Within r2SCAN, orthorhombic Al2Pd8Sc [Immm, orthorhombic] is found to have an elastic modulus c11 of 225 GPa, an elastic modulus c12 of 131 GPa, an elastic modulus c13 of 130 GPa, an elastic modulus c22 of 213 GPa, an elastic modulus c23 of 129 GPa and an elastic modulus c33 of 197 GPa.

tetragonal AuMnPSr [P4/nmm, tetragonal] was studied in r2SCAN, where its elastic modulus c11 equals 116 GPa, its elastic modulus c12 equals 35.3 GPa, its elastic modulus c13 equals 34.3 GPa, its elastic modulus c33 equals 86.4 GPa, its elastic modulus c44 equals 23.0 GPa and its elastic modulus c66 equals 40.5 GPa.

Within r2SCAN, tetragonal Al2TiV [I4/mmm, tetragonal] is found to have an elastic modulus c11 of 150 GPa, an elastic modulus c12 of 120 GPa, an elastic modulus c13 of 78.1 GPa, an elastic modulus c33 of 182 GPa, an elastic modulus c44 of 127 GPa and an elastic modulus c66 of 110 GPa.

BaFe4InO7 [P21] was studied in r2SCAN+U, where its elastic modulus c46 equals -1.9 GPa.

tetragonal Al6AuCuY2 [P4mm, tetragonal] was studied in r2SCAN, where its elastic modulus c11 equals 148 GPa, its elastic modulus c12 equals 53.8 GPa, its elastic modulus c13 equals 82.3 GPa, its elastic modulus c33 equals 132 GPa, its elastic modulus c44 equals 60.4 GPa and its elastic modulus c66 equals 63.6 GPa.

monoclinic AsS3Sc6Se2 [C2/m, monoclinic] was studied in r2SCAN, where its elastic modulus c46 equals 26.0 GPa.

Within r2SCAN+rVV10, triclinic C18H12F4 [P-1, triclinic] is found to have an elastic modulus c44 of 8.3 GPa, an elastic modulus c55 of 4.2 GPa, an elastic modulus c66 of 8.9 GPa, an elastic modulus c14 of 5.6 GPa, an elastic modulus c15 of -1.4 GPa and an elastic modulus c16 of -1.4 GPa.

Within r2SCAN, L12 AlTi3 [Pm-3m, cubic] is found to have an elastic modulus c11 of 160 GPa, an elastic modulus c12 of 83.1 GPa and an elastic modulus c44 of 98.1 GPa.